Computed values

imidazole adsorbed on α-cristobalite SiO2(101) with 4.9 single silanols per nm², coverage 0.61 per nm², intact
functional: RPBE-D3//r²SCAN+rVV10
remark: the same calculation in r2SCAN+rVV10 missed its lab check
E_ads (negative for stable adsorption): -0.99 eV

monoclinic HfO2 (P21/c) alloyed with Ce at 6.25% of the metal sites, epitaxial constraint: polar phase (001), biaxial strain +3%, orientation of lowest energy for this phase, 1 SQS, Hf30Ce2O64
functional: r²SCAN+rVV10
mean qB(Ce): 2.41 e
mean qB(Hf): 2.72 e
mean qB(O): -1.35 e

N2 adsorbed on Co/Si-terminated CoSi(100)
functional: rev-vdW-DF2
remark: this method missed its lab check
adsorption energy (negative values indicate binding): -1.00 eV
reaction energy of formation from gaseous NH3 and gaseous H2: 0.68 eV

titanium nitride Ti2N in P42/mnm, no. 136, manganese atom occupying a nitrogen lattice site, element-rich limits at μi = μi(pure element) or where a vacancy formation energy reaches zero, other compounds neglected
functional: PBEsol on r²SCAN geometries
remark: not checked against measurements
E_sol(Mn), Ti-rich, μ_Mn = E_bulk(Mn): 2.38 eV
E_sol(Mn), N-rich, μ_Mn = E_bulk(Mn): 6.80 eV